First-principles data

When a neutral Ru vacancy (next to 8 Ru) in Ru3Al (Fm-3m) (32-atom cell) is calculated with LDA, the average DOS within approximately ±0.4 eV of the Fermi level is 1.175 states/eV per atom. We ran LDA on Fe replacing Mn (site 1 of 2) in monoclinic Mn$_2$CoNiP$_2$ (P2$_1$/m) (25% Fe doping) and found that its average DOS within approximately ±0.4 eV of the Fermi level is 0.760 states/eV per atom, its spin polarization near the Fermi level is -36.28 %, its net μ$_{spin}$ per cell is 8.225 μ_B and its maximum spin magnetic moment on a single atom is 2.181 μ_B. When monoclinic InGaAlBSb$_4$ (Cm) is calculated with GGA-PBE, the average DOS within approximately ±0.4 eV of the Fermi level is 0.120 states/eV per atom, the maximum zone-centre phonon frequency ω$_{max}$ of the modelled cell is 466.0 cm-1 and the excess enthalpy over a mechanical mixture of Cm InGaAl$_2$Sb$_4$ and Cm InGaB$_2$Sb$_4$ is 37.42 meV per atom. When Sn replacing Al (site 1 of 7) in monoclinic Al$_{13}$Os$_4$ (C2/m) (3.85% Sn doping) is calculated with GGA-PBE, the average DOS within approximately ±0.4 eV of the Fermi level is 0.221 states/eV per atom. We ran LDA on the (010) surface of AuAl (P21/m) (3.5 Å film) (remark: doubtful) and found that its average DOS within approximately ±0.4 eV of the Fermi level is 0.420 states/eV per atom. We ran vdW-DF-cx on cubic Li$_2$AuGa (F-43m) and found that its average DOS within approximately ±0.4 eV of the Fermi level is 0.307 states/eV per atom. When the neutral Hf vacancy in orthorhombic HfTa$_2$Si$_6$ (C222) (simulation box of 36 atoms) is calculated with GGA-PBEsol, the average DOS within approximately ±0.4 eV of the Fermi level is 0.280 states/eV per atom. We ran GGA-PBEsol on Ge substituting for Si (next to 2 Si, 4 Ti and 2 Zr) in ZrTi3Si8 (Amm2) (1 in 24) and found that its average DOS within approximately ±0.4 eV of the Fermi level is 0.289 states/eV per atom. We ran GGA-PBEsol on a neutral N interstitial in rhombohedral Au$_5$Sb (R32) (simulation box of 24 atoms) and found that its average DOS within approximately ±0.4 eV of the Fermi level is 0.320 states/eV per atom. We ran LDA on tetragonal W$_7$Mo (P-4m2) and found that its average DOS within approximately ±0.4 eV of the Fermi level is 0.477 states/eV per atom. We ran GGA-PBE on rhombohedral Zr$_5$CN$_4$ (R-3m) and found that its average DOS within approximately ±0.4 eV of the Fermi level is 0.300 states/eV per atom. When PtSeTe (P3m1) is calculated with r²SCAN, the average DOS within approximately ±0.4 eV of the Fermi level is 0.286 states/eV per atom. We ran GGA-PBEsol on the neutral Te vacancy (next to 3 Re) in rhombohedral MoRe$_3$S$_4$Te$_4$ (R3m) (simulation box of 24 atoms) (remark: doubtful) and found that its average DOS within approximately ±0.4 eV of the Fermi level is 0.332 states/eV per atom. When trigonal MoVS$_4$ (P-3m1) is calculated with PBE+D3(BJ), the average DOS within approximately ±0.4 eV of the Fermi level is 0.267 states/eV per atom, the spin polarization near the Fermi level is -19.07 % and the maximum spin magnetic moment on a single atom is 0.711 μ_B. We ran LDA on monoclinic Sn$_2$Si$_4$C$_5$Ge (Cm) and found that its average DOS within approximately ±0.4 eV of the Fermi level is 0.079 states/eV per atom. We ran LDA on Y replacing Hf in orthorhombic HfNbC$_2$ (Pmmm) (+0.8% biaxial strain in the (100) plane (cubic {110}), 1 in 8 substituted) and found that its average DOS within approximately ±0.4 eV of the Fermi level is 0.289 states/eV per atom.